First-principles data

r2SCAN+rVV10 predicts that amorphous 73Al₂O₃·27Sc₂O₃ (remark: a learned potential made the glass) has a density (d) of 3.366 g/cc, a Young's modulus of 154.501 GPa, an average cation CN of 4.979, an average bond length of 1.913 Å and a formation energy E_f of -3.375 eV/atom.
r2SCAN gives Fe₇₁Zr₁₁B₁₈ amorphous alloy (remark: a learned potential made the glass) a mass per unit volume of 7.25 g/cc.